First-principles data

K2Li4SbAs (space group Pmm2, #25) / r²SCAN / volume 25 Å³ per atom
LiPb2SbS4 (space group Imma, #74) / r²SCAN / volume 23 Å³ per atom